HfZr2N3 (P-3m1) | r2SCAN meta-GGA | density of states within about 0.4 eV of the Fermi level 0.294 states/eV per atom
chromium phosphide (CrP) (I4/mmm) | DFT-LDA | density of states within about 0.4 eV of the Fermi level 0.837 states/eV per atom | largest spin moment on one atom 1.737 μB
TaW5N6 (Pm), (001) plane strained biaxially by +0.8% | GGA-PBE | density of states within about 0.4 eV of the Fermi level 0.482 states/eV per atom | energy relative to the unstrained cell 2.158 meV/atom | mean in-plane stress, positive in tension 4.360 GPa
TiMoN2 (Cc), (100) plane strained biaxially by +0.75% | optB88-vdW | density of states within about 0.4 eV of the Fermi level 0.400 states/eV per atom